DFT results

Within DFT (r2SCAN), FeCoAlGe (F-43m) is found to have a calculated VBM–CBM gap of 0.00 eV.